r²SCAN predicts that ZnScNb2N5 (Cm) has an E_form of -1.09 eV atom⁻¹.

r²SCAN predicts that rhombohedral Au1 Ni1 Y1 Zn3 (#160) has an E_form of -0.47 eV atom⁻¹.

GGA-PBEsol predicts that cubic In1 Nb1 V2 (#225) has an E_form of 0.06 eV atom⁻¹.

r2SCAN+rVV10 predicts that tetragonal As2 Ba2 Mn2 Te5 Zn4 (#119) has an E_form of -0.82 eV atom⁻¹.

r2SCAN+U gives monoclinic Mn1 O5 V4 (#12) an E_form of -2.09 eV atom⁻¹.

Measurements on CaSeO4 (phase not stated) find a formation enthalpy of -1120 kJ/mol. r²SCAN gives trigonal CaSeO4 (calcium selenate) (#152) an E_form of -1.75 eV atom⁻¹.

r²SCAN predicts that rhombohedral N6 Th2 Ti1 W1 (#146) has an E_form of -1.55 eV atom⁻¹.

r2SCAN+rVV10 gives monoclinic B4 C2 O12 Sb2 (#14) an E_form of -1.90 eV atom⁻¹.

r2SCAN+rVV10 gives triclinic Ag1 Bi2 O6 Sb1 (#2) an E_form of -1.28 eV atom⁻¹.

r²SCAN predicts that hexagonal ordered Sc0.8Al0.2N (#194) has an E_form of -1.91 eV atom⁻¹.

r2SCAN+rVV10 gives Zr2PtSb4 (P21/m) an E_form of -0.66 eV atom⁻¹.

r²SCAN predicts that chalcopyrite ZnGeSb2 (I-42d) has an E_form of -0.06 eV atom⁻¹.

r²SCAN predicts that orthorhombic Fe1 Ni1 Zr2 (#51) has an E_form of -0.21 eV atom⁻¹.

r2SCAN+rVV10 predicts that orthorhombic Cs2 Fe1 S4 V1 (#22) has an E_form of -0.95 eV atom⁻¹.

r2SCAN+rVV10 predicts that orthorhombic zinc tin nitride (#33) has an E_form of -0.15 eV atom⁻¹.

r²SCAN gives La3ScGe3 (Pnma) an E_form of -0.89 eV atom⁻¹.